Simulation summary

| crystal | symmetry | method | result |
|---|---|---|---|
| Sr-Rh-Pt-Bi compound Sr2RhPt3Bi4 | P-4m2, no. 115 | r2SCAN+rVV10 | mean Sr Bader volume 20.2 Å³; mean Rh Bader volume 23.3 Å³; mean Pt Bader volume 27.5 Å³; mean Bi Bader volume 25.9 Å³ |
| copper tungsten oxide Cu2WO4 | P-1, no. 2 | r2SCAN | bulk modulus divided by modulus of rigidity 2.41; compressional wave velocity 3.64 km/s; transverse elastic wave velocity v_t 1.88 km/s; mean sound velocity v_m 2.10 km/s; Debye temp. 270 K; minimum lattice thermal conductivity 0.76 W/(m·K) |